{"compound": "HfTa2W3", "space_group": "P-3m1", "method": "DFT-PBEsol", "remark": "without LO-TO splitting", "highest Γ-point phonon frequency [1/cm]": 189}
{"compound": "K2AsF5", "space_group": "I4mm", "method": "DFT-PBEsol", "remark": "doubtful: two programs disagree under PBEsol", "polycrystalline Poisson's ratio ν (Hill average)": 0.330}
{"compound": "NaLuTe2", "space_group": "R-3m", "method": "r2SCAN+D3(BJ)-ATM+SOC", "heat of formation [eV per atom]": -1.50}
{"compound": "Al6As5Sb", "space_group": "C222", "system": "1 GPa", "method": "DFT (r2SCAN)", "remark": "without LO-TO splitting", "highest Γ-point phonon frequency [1/cm]": 391}
{"compound": "double perovskite Ba2LuNbO6", "method": "HISS+SOC", "volume per atom [Å³/atom]": 14.5}
{"compound": "MgHgS2", "space_group": "P3m1", "method": "RPA@r2SCAN", "heat of formation [eV per atom]": -1.00}
{"compound": "chalcopyrite AgAlS2", "method": "DFT (r2SCAN)", "static ε_r": 7.6}
{"compound": "Hf4ZnP", "space_group": "I422", "method": "WC", "heat of formation [eV per atom]": -0.65}
{"compound": "Mn3GaN", "space_group": "Pm-3m", "method": "BEEF-vdW", "heat of formation [eV per atom]": -0.26}
{"compound": "Ti6NbMoGe4", "space_group": "C2/m", "method": "DFT (r2SCAN)", "remark": "without LO-TO splitting", "highest Γ-point phonon frequency [1/cm]": 318}
{"compound": "Hf3NbC2N2", "space_group": "P4/mmm", "method": "PBEsol+DMFT", "largest persistent d-electron local moment in the paramagnet [μB]": 0.092, "max. instantaneous d moment [μB]": 1.649, "ratio of the quasiparticle effective mass to the band mass": 1.038}
{"compound": "Ta2W4Mo", "space_group": "R-3m", "method": "r2SCAN+SOC", "volume per atom [Å³/atom]": 16.4}